PBEsol gives ordered PdSb0.25As0.75(11-22) in P-6m2, No. 187 a surface energy per unit area of 0.80 J/m².
r2SCAN+U gives the (001) surface of Cd2NiO4 in P4122 (no spin) (remark: may be polar) a surface energy per unit area of 1.19 J/m².
r2SCAN gives TaMoNiBe3(01-15) in R3m, No. 160 (no spin) a surface energy per unit area of 2.83 J/m².
r2SCAN+rVV10 gives ScIrTe(110) in Pnma, No. 62 a surface energy per unit area of 1.02 J/m².